## ruthenia (RuO2) in P42/mnm, V_O–P complex, P coordinated to 3 O, host Ru in off-lattice positions
RPBE on rescaled r2SCAN geometries results
remark: not checked against measurements; run without spin, though r2SCAN would give the crystal moments
interstitial P–vacancy binding energy without zero-point correction (positive = attractive): 1.65 eV
E_b(P–vacancy) for interstitial P (positive = bound, incl. r²SCAN ZPE): 1.66 eV

## vanadium disilicide (VSi2) in P6222, V_Si–P complex, P adjacent to 5 V and 9 Si
RPBE on rescaled r2SCAN geometries results
remark: not checked against measurements
interstitial P–vacancy binding energy without zero-point correction (positive = attractive): 5.98 eV
E_b(P–vacancy) for interstitial P (positive = bound, incl. r²SCAN ZPE): 6.01 eV